## PtCa₈N₄ in F4̄3m, no. 216
DFT (r2SCAN) results
strongest infrared line wavenumber: 324 cm-1
absolute infrared intensity of the most intense band: 9034 km/mol
total intensity of the IR-active modes: 12461 km/mol
highest longitudinal-optic (LO) polar mode frequency: 448 cm-1

## UCaBa₂O₆ in P2₁/c, no. 14
DFT (r2SCAN) results
clamped-ion dielectric permittivity ε(∞): 3.97
lattice contribution to the permittivity ε_latt: 12.4
real part of the refractive index: 1.99
n_max − n_min: 0.021
reflectivity below the band gap: 0.110
α_el: 19.4 Å³ per formula unit

## ZrBa₂Se₂S₂ in I4/mmm, no. 139
r²SCAN+rVV10 and r²SCAN results
Frohlich constant for electrons: 1.48
polaronic binding energy of a conduction electron: 45 meV
conduction-band polaron mass: 0.47 m_e
average LO phonon energy: 30 meV

## GaCr₂C in P6₃/mmc, no. 194, Cr 2p core level, reference: chromium, in space group 229
DFT (r2SCAN) results
Fermi-level-referenced binding energy (BE): 573.77 eV
ΔBE: -0.49 eV
initial-state CLS: -0.52 eV
final-state contribution to the CLS: 0.03 eV